| formula | system | theory | remark | desorption energy of the volatile etch product [eV] |
|---|---|---|---|---|
| fluorinated (-111)-oriented slab of monoclinic HfO2 with 18.3 × 10¹⁴ fluorine atoms per cm² | reaction Hf(NMe2)4* → Hf vacancy + Hf(NMe2)4(g) at a top Hf atom (originally bonded to 6 F; already out on the surface, 6.3 Å from its lattice site), restructured surface, 1.31 nm² supercell | r2SCAN+rVV10 | not checked against measurements; includes a rearrangement of the surface; the surface has many rebuilt forms, and lower ones may exist; the surface is metastable, as it has a lower form | 3.43 |
| HfF4 (100) with one HfF4 unit added | reaction Hf(OCH3)3* + F* → HfF(OCH3)3(g) at the added Hf atom (originally bonded to 6 F), 1.52 nm² supercell | r2SCAN+rVV10 | not checked against measurements | 3.21 |
| Cl-covered monoclinic HfO2(-111), 9.2 Cl atoms/nm² | reaction Hf(OH)* + 3 Cl* → Hf vacancy + HfCl3(OH)(g) at a top Hf atom (originally bonded to 4 O and 3 Cl), 1.31 nm² supercell | ωB97M-V//r2SCAN+rVV10 | not checked against measurements; a state may be metastable; includes the strain of a crowded layer; may include a rearrangement of the surface | 3.08 |
| Ni(111) + adatom | reaction Ni(HCOO)* → Ni(HCOO)(g) at the added Ni atom (originally bonded to 3 Ni), 1.30 nm² supercell | rev-vdW-DF2//r2SCAN+rVV10 | not checked against measurements | 3.50 |
| ZnF2(101) surface | reaction Zn(acac)2* → Zn vacancy + Zn(acac)2(g) at a top Zn atom (originally bonded to 5 F), 1.32 nm² supercell | rev-vdW-DF2//r2SCAN+rVV10 | not checked against measurements; a state may be metastable | 2.67 |
| LaCl3(10-10) | reaction La(C2H5)3* → La vacancy + La(C2H5)3(g) at a top La atom (originally bonded to 8 Cl), 1.96 nm² cell | r2SCAN+rVV10 | not checked against measurements | 3.97 |
| InF3(01-12) surface | reaction In(SCH3)* + 2 F* → In vacancy + InF2(SCH3)(g) at a top In atom (originally bonded to 6 F), 1.17 nm² supercell | r2SCAN+rVV10 | not checked against measurements | 4.88 |
| fluorinated anatase TiO2(101) surface bearing 10.3 F per nm² | reaction Ti(HCOO)4* → Ti vacancy + Ti(HCOO)4(g) at a top Ti atom (originally bonded to 4 O and 2 F), 1.16 nm² supercell | ωB97M-V//r2SCAN+rVV10 | not checked against measurements | 3.79 |
| non-crystalline HfOF2 | reaction HfI* + 3 F* → Hf vacancy + HfF3I(g) at a top Hf atom (originally bonded to 6 F), 1.39 nm² supercell | HSE06-D3(BJ)//r2SCAN+rVV10 | not checked against measurements; one site of one small amorphous model | 2.51 |
| beta-PbF2 (111) | reaction PbCl* + F* → Pb vacancy + PbFCl(g) at a top Pb atom (originally bonded to 7 F), 1.35 nm² supercell | ωB97M-V//r2SCAN+rVV10 | not checked against measurements; may include a rearrangement of the surface; the vacancy's form may be peculiar to r2SCAN+rVV10 | 2.92 |
| fluorinated α-phase Al2O3(0001) with 10.2 F per square nanometre | reaction Al(acnac)* + 2 F* → Al vacancy + AlF2(acnac)(g) (acnac = 4-iminopent-2-en-2-olate) at a top Al atom (originally bonded to 3 F and 3 O), restructured surface, 1.37 nm² supercell | ωB97M-V//r2SCAN+rVV10 | not checked against measurements; the surface has many rebuilt forms, and lower ones may exist | 5.56 |
| 6-fold site of α-AlF3(01-12) | reaction Al(hfac)2* + F* → Al vacancy + AlF(hfac)2(g) at a top Al atom (originally bonded to 6 F), 1.92 nm² supercell | RPBE//r2SCAN+rVV10 | not checked against measurements; a state may be metastable | 0.55 |